{"compound": "HNEtMe adsorbed on fluorinated α-Al2O3(0001), with 15.3 bridging F per nm²", "system": "coverage 0.73 per nm², intact", "method": "rev-vdW-DF2//r2SCAN+rVV10", "remark": "not checked against measurements", "adsorbate binding energy Eb (more negative = stronger binding) [eV]": -0.33}
{"compound": "Hf(NMe2)4 adsorbed on GaN(0001), with OH on three in four of the top Ga atoms and H2O on the rest", "system": "coverage 0.95 per nm², intact", "method": "RPBE-D3//r2SCAN+rVV10", "remark": "not checked against measurements; the slab has an unscreened polarization field; the surface is metastable, as it has a lower form; at best metastable, as a reacted form is lower in r2SCAN+rVV10", "adsorbate binding energy Eb (more negative = stronger binding) [eV]": -0.75}
{"compound": "acetone adsorbed on dried amorphous SiO2, with strained, exposed Si and 1.4 free OH per nm²", "system": "coverage 0.69 per nm², intact", "method": "r2SCAN+rVV10", "remark": "this method missed its lab check; one small patch, and a learned potential made the glass; the surface is metastable, as it has a lower form; at best metastable, as a reacted form is lower in r2SCAN+rVV10", "adsorbate binding energy Eb (more negative = stronger binding) [eV]": -1.43}
{"compound": "HfCl4 adsorbed on GaAs(100)-(2×2), ending in As-S pairs", "system": "coverage 0.78 per nm², intact", "method": "HSE06-D3//r2SCAN+rVV10", "remark": "not checked against measurements", "adsorbate binding energy Eb (more negative = stronger binding) [eV]": -1.18}